Computed values

Calculations on CrMn2B4 in Immm, No. 71 with r2SCAN yield a magnetic moment of 0.50 μB/atom.